Computed values

DD-PBE0 gives N_O in low-density a-InGaZnO4 (5.24 g/cm³) (O position with first-shell Ga at 1.86, 1.90 Å and Zn at 2.03, 2.27 Å in the undefected host, EF at the CB minimum, (1/2)N2 and (1/2)O2 as energy references) (remark: a learned potential made the glass; not checked against measurements, and a related check on crystals missed; a single hole may be bound too weakly; one site in one model) a formation energy (charge 0) of 4.70 eV.
rev-vdW-DF2 predicts that Ru(cyclo[C(CH(CH3)2)CHCHC(CH2)CHCH]) adsorbed on Ru(0001) (remark: this method missed its lab check) has a formation energy (against Ru(s), CH4(g) and H2(g)) of 7.63 eV.
RPBE//rev-vdW-DF2 predicts that MoN(CO)* on Mo(110) (remark: the same calculation in rev-vdW-DF2 missed its lab check) has a formation energy (against Mo(s), CH4(g), H2O(g), NH3(g) and H2(g)) of 1.08 eV.
optB88-vdW//rev-vdW-DF2 predicts that CH3NC(CH3)NC* on Rh(111) (remark: the same calculation in rev-vdW-DF2 missed its lab check) has a formation energy (against CH4(g), NH3(g) and H2(g)) of 3.82 eV.